CoNiCuAl2 (P3m1), Li_Cu center, 1 in 6 / SCAN+rVV10 (remark: doubtful: it includes the strain energy of another functional's geometry) / energy of substitution: 0.47 eV
ScHf3N2 (P-3m1), V_N⁰ center (next to 4 Hf and 2 Sc), 36-atom cell, from the pure elements / MACE-MPA-0 (machine-learned potential) / ΔEf: 4.11 eV
Mg14AlSn (Amm2) / r²SCAN (remark: doubtful) / D(E) averaged from about 0.4 eV below to about 0.4 eV above EF: 0.357 states/eV per atom
La2Pd3ZnGe4 (P-4m2), Zn_i⁰ center, 30-atom cell, from the pure elements / GGA-PBEsol / ΔEf: 2.03 eV
Mg3Y4Bi (R-3m), (11-20) facet, 10.6 Å film / BEEF-vdW / D(E) averaged from about 0.2 eV below to about 0.2 eV above EF: 1.068 states/eV per atom
Y8C4Bi (C2/m) / r²SCAN / lattice parameter a: 17.55 Å / b-axis lattice constant: 3.647 Å / cell parameter along the c axis: 11.97 Å
anti-Ruddlesden-Popper Na4OI2, (100) facet, 4.6 Å film / r2SCAN+D4 / VBM depth below vacuum: 4.52 eV
Ti3Fe5RuGe3 (Imm2) / PBEsol+DMFT / largest local d moment surviving at long times in the paramagnet: 0.110 μB / largest instantaneous d-shell magnetic moment: 1.641 μB
CaO3 (Aea2) / r2SCAN+D4 (remark: doubtful: it includes the strain energy of another functional's geometry) / E_f: -1.61 eV atom⁻¹
Lu2PbCl2 (R-3m), sheet, 1 layer / HSE03 / electron affinity (EA): 3.21 eV
orthorhombic AgCNS (Pnnm), Bi_Ag center, 1 in 8 / AM05 (remark: doubtful: it includes the strain energy of another functional's geometry) / energy of substitution: 1.26 eV
MoP2 (Cmc21), (100) surface, 7.8 Å film / HSE06 / D(E) averaged from about 0.2 eV below to about 0.2 eV above EF: 0.455 states/eV per atom